Calculated properties

zinc blende MnTe, type: rock salt / derived from the RPA on a second structure type (on r2SCAN's orbitals) / abs(ΔE_RPA) relative to the B1 phase 3 meV/atom